First-principles data

- a-(Zr$_{0.23}$Si$_{0.21}$Te$_{0.56}$)O$_{2}$: r2SCAN+rVV10 (remark: a learned potential made the glass) gravimetric density 4.879 g/cm3, elastic modulus (E) 63.272 GPa, mean coordination of the cations 4.537, mean bond length 1.946 Å, ΔE$_{form}$ -2.064 eV atom⁻¹